DFT results

- Al<sub>3</sub>RhTi<sub>2</sub> in P3m1: vdW-DF-C09 computed E<sub>gap</sub> 0.00 eV
- ScAgSe2 in R3m, -1.5% uniaxial strain along [0001]: DFT (r2SCAN) static dielectric constant ε<sub>0</sub> 16.7
- F<sub>2</sub>HNa<sub>3</sub> in P-3m1: MS0 computed E<sub>gap</sub> 4.30 eV
- CNV<sub>2</sub>Zr<sub>2</sub> in P2/m: SevenNet-0 (machine-learned potential) (remark: without LO-TO splitting) maximum zone-center phonon frequency (no LO-TO splitting) 553 1/cm
- CaGePdSi<sub>2</sub> in I4mm: mBEEF ΔH<sub>f</sub> -0.49 eV/atom
- Ir<sub>2</sub>LiY<sub>2</sub> in Immm: N12 computed E<sub>gap</sub> 0.00 eV
- Rh<sub>5</sub>Ti in Cmmm: hybrid DFT (HSE06) lowest q = 0 optical phonon frequency ν<sub>opt</sub> (minus sign if imaginary) 133.4 1/cm
- GePt<sub>2</sub>Si in Cm, with the lattice vectors of Sn<sub>2</sub>GeSi: WC density of states within about 0.2 eV of the Fermi energy 0.424 states/eV per atom
- Mg3GaN in Pm-3m: hybrid DFT (HSE06) (remark: without LO-TO splitting) maximum zone-center phonon frequency (no LO-TO splitting) 494 1/cm
- CdZn2SSe2 in Cm, +2% uniaxial strain along [100]: DFT (PBEsol) (remark: doubtful) static dielectric constant ε<sub>0</sub> 10.6
- Ga5N2AsSb2 in R3m: DFT (PBEsol) B<sub>0</sub> 70 GPa
- cadmium metatantalate (CdTa<sub>2</sub>O<sub>6</sub>) in Imm2, with the lattice vectors of ZnTa<sub>2</sub>O<sub>6</sub>: DFT (r2SCAN) lowest q = 0 optical phonon frequency ν<sub>opt</sub> (minus sign if imaginary) 103.5 1/cm, one-third of the trace of the high-frequency dielectric tensor 5.117, long-wavelength refractive index n<sub>∞</sub> averaged over polarisation directions 2.262
- In<sub>2</sub>Ni<sub>2</sub>Sb in P-3m1: DFT (r2SCAN) theoretical density 8.633 g/cc, mean nearest-neighbour distance 2.664 Å, a-axis lattice constant 4.380 Å, length of lattice vector c 5.427 Å, mean bond length between the Ni site and its 7 nearest neighbours 2.705 Å
- Ba<sub>2</sub>O<sub>6</sub>SnZr in Fm-3m: DFT (PBEsol) ΔH<sub>f</sub> -2.91 eV/atom
- CsH<sub>2</sub>PtRb in R3m: SevenNet-l3i5 (machine-learned potential) (remark: doubtful: it relaxed to a cell whose proportions differ from the given one's by over 8%) ΔH<sub>f</sub> -0.32 eV/atom
- CsHBrI in Pm: DFT (PBEsol) computed minimum direct band gap 3.999 eV